[PBE+D3(BJ)] hexagonal W3MoS8 [P-6m2, no. 187]: lattice constant a = 3.152 Å, lattice constant c = 24.23 Å, density = 7.199 g/cm³, mean distance to the nearest neighbour = 2.405 Å, shortest distance from S to its first shell of neighbours = 2.399 Å, longest distance from S to its first shell of neighbours = 2.407 Å
[DFT-PBE] orthorhombic hafnium(IV) silicate [Cmmm, no. 65], +1.5% axial strain in the [001] direction: lattice constant a = 6.324 Å, lattice constant b = 6.555 Å, lattice constant c = 3.016 Å, density = 7.188 g/cm³, mean distance to the nearest neighbour = 1.864 Å, shortest distance from Hf to its first shell of neighbours = 2.052 Å [expt.: unstrained HfSiO4 (zircon type (hafnon), I41/amd): density 6.97 g/cm³ (synthetic)]
[DFT-PBE] Hf2Zn [I4/mmm]: lattice constant a = 3.238 Å, lattice constant c = 11.33 Å, density = 11.81 g/cm³, mean distance to the nearest neighbour = 2.915 Å [expt.: a = 3.25, c = 11.21 Å (MoSi2 type)]
[DFT-PBE] monoclinic PdNi3GeSi3 [Pm, no. 6], +1% axial strain in the [010] direction: lattice constant a = 5.338 Å, lattice constant b = 3.428 Å, lattice constant c = 5.839 Å, density = 6.828 g/cm³, mean distance to the nearest neighbour = 2.344 Å, shortest distance from Si to its first shell of neighbours = 2.261 Å